Na₃SCl in R3c by r²SCAN+rVV10 -> largest coupling of a longitudinal thickness vibration 2.9 %, largest longitudinal piezoelectric strain coefficient 9.2 pC/N, largest longitudinal piezoelectric stress coefficient 0.21 C/m², largest longitudinal piezoelectric voltage coefficient 149.2 mV m/N, hydrostatic piezoelectric coefficient 8.6 pC/N, largest piezoelectric shear coefficient 7.4 pC/N
Ba₃Ga₃Ge₂TaO₁₄ in P321 by r²SCAN -> largest coupling of a longitudinal thickness vibration 1.2 %, largest longitudinal piezoelectric strain coefficient 5.5 pC/N, largest longitudinal piezoelectric stress coefficient 0.43 C/m², largest transverse coefficient e31,f of a clamped film 0.62 C/m², largest longitudinal piezoelectric voltage coefficient 51.1 mV m/N, largest harvesting figure e31,f²/ε 3.7 GPa
LaAgTa2O7 in I-4m2 by r²SCAN -> largest coupling of a longitudinal thickness vibration 0.5 %, largest longitudinal piezoelectric stress coefficient 0.47 C/m², hydrostatic piezoelectric coefficient 0.0 pC/N
rhombohedral KNbO3 in R3m by r²SCAN -> largest coupling of a longitudinal thickness vibration 56.2 %, largest longitudinal piezoelectric stress coefficient 7.37 C/m², largest transverse coefficient e31,f of a clamped film 14.80 C/m², largest harvesting figure e31,f²/ε 135.6 GPa, hydrostatic piezoelectric coefficient 21.5 pC/N, least principal strain coefficient in a field along the polar axis 5.3 pC/N
KAu(IO₃)₄ in C2 by r²SCAN -> largest coupling of a longitudinal thickness vibration 11.6 %, largest longitudinal piezoelectric strain coefficient 17.2 pC/N, largest longitudinal piezoelectric stress coefficient 0.63 C/m², largest transverse coefficient e31,f of a clamped film 0.39 C/m², largest longitudinal piezoelectric voltage coefficient 190.0 mV m/N, largest harvesting figure e31,f²/ε 2.3 GPa
PbGa₂SiS₆ in P1 by r²SCAN+rVV10 -> largest coupling of a longitudinal thickness vibration 15.4 %, largest longitudinal piezoelectric strain coefficient 48.8 pC/N, largest longitudinal piezoelectric stress coefficient 1.42 C/m², largest longitudinal piezoelectric voltage coefficient 243.3 mV m/N, hydrostatic piezoelectric coefficient 28.1 pC/N, largest piezoelectric shear coefficient 95.1 pC/N
LiNbO3-type ZnTiO3 in R3c by r²SCAN -> largest coupling of a longitudinal thickness vibration 11.1 %, largest longitudinal piezoelectric strain coefficient 20.0 pC/N, largest longitudinal piezoelectric stress coefficient 3.12 C/m², largest transverse coefficient e31,f of a clamped film 2.98 C/m², largest longitudinal piezoelectric voltage coefficient 54.0 mV m/N, largest harvesting figure e31,f²/ε 23.8 GPa
potassium bicarbonate in P1 by r²SCAN -> largest coupling of a longitudinal thickness vibration 17.7 %, largest longitudinal piezoelectric strain coefficient 25.1 pC/N, largest longitudinal piezoelectric stress coefficient 0.79 C/m², largest longitudinal piezoelectric voltage coefficient 387.6 mV m/N, hydrostatic piezoelectric coefficient 6.4 pC/N, largest piezoelectric shear coefficient 44.2 pC/N
strontium zinc oxysulfide in P6₃mc by r²SCAN -> largest coupling of a longitudinal thickness vibration 1.8 %, largest longitudinal piezoelectric strain coefficient 8.2 pC/N, largest longitudinal piezoelectric stress coefficient 0.44 C/m², largest transverse coefficient e31,f of a clamped film 0.60 C/m², largest longitudinal piezoelectric voltage coefficient 94.2 mV m/N, largest harvesting figure e31,f²/ε 4.5 GPa
lithium tetrachlorogallate in I4̄ by r²SCAN+rVV10 -> largest coupling of a longitudinal thickness vibration 2.0 %, largest longitudinal piezoelectric strain coefficient 9.4 pC/N, largest longitudinal piezoelectric stress coefficient 0.13 C/m², largest transverse coefficient e31,f of a clamped film 0.14 C/m², largest longitudinal piezoelectric voltage coefficient 244.2 mV m/N, largest harvesting figure e31,f²/ε 0.5 GPa
calcium carbonate in R32 by r²SCAN -> largest coupling of a longitudinal thickness vibration 2.2 %, largest longitudinal piezoelectric strain coefficient 18.3 pC/N, largest longitudinal piezoelectric stress coefficient 0.47 C/m², largest longitudinal piezoelectric voltage coefficient 190.9 mV m/N, hydrostatic piezoelectric coefficient 0.0 pC/N, largest piezoelectric shear coefficient 54.1 pC/N
potassium calcium carbonate fluoride in P6̄m2 by r²SCAN -> largest coupling of a longitudinal thickness vibration 0.8 %, largest longitudinal piezoelectric strain coefficient 3.7 pC/N, largest longitudinal piezoelectric stress coefficient 0.27 C/m², largest longitudinal piezoelectric voltage coefficient 46.3 mV m/N, hydrostatic piezoelectric coefficient 0.0 pC/N, largest piezoelectric shear coefficient 7.4 pC/N